| crystal | system | theory | remark | initial-state O 1s binding-energy shift (relative to its element's mean in the defect-free film) [eV] | initial-state O 1s binding-energy shift (relative to the same atom without the defect) [eV] |
|---|---|---|---|---|---|
| amorphous InGaZnO₄ (a-InGaZnO₄) | O atom (bonded to 1 Ga and 3 Zn; 2.74 Å from the defect) at an O vacancy holding one H (charge +1; as H on metal; the missing O was bonded to 1 In, 1 Ga and 1 Zn; nearest metals Ga at 1.7 Å, Zn at 2.1 Å, In at 2.3 Å, Zn at 2.8 Å and Zn at 3.0 Å) | r2SCAN | not checked against measurements; a learned potential made the glass; without the cell's charged background, about 0.2 eV higher per unit of positive charge; with the core hole its sign may differ | 0.39 | 0.22 |
| amorphous In-Ga-Zn oxide (In:Ga:Zn = 3:2:1) | O atom (bonded to 2 In and 1 Ga; 3.80 Å from the defect) at interstitial H (charge -1; as a hydroxyl; nearest metals Zn at 2.5 Å, Ga at 2.5 Å, In at 2.7 Å, In at 2.8 Å and Ga at 3.0 Å) | r2SCAN | not checked against measurements; a learned potential made the glass; metals trap two of the electrons, and in HSE06 such forms are almost never as stable as charge +1; without the cell's charged background, about 0.2 eV higher per unit of positive charge; with the core hole its sign may differ | -0.17 | 0.11 |